Compound  Space group  Functional  Result
K2Pd(SO4)2  P-1  DFT-r2SCAN  electron effective mass for density of states calculations 12 m_e; CB effective density of states at 300 K 1.1e+21 cm⁻³; spacing of the two lowest CBs 3.85 eV; effective mass of holes 8.8 m_e; density-of-states mass md* for holes 13 m_e; effective density of states in the valence band at 300 K 1.1e+21 cm⁻³
NaFeBr3  Ama2  r²SCAN+U+rVV10  electron effective mass along the a axis 12 m_e; me*[010] 26 m_e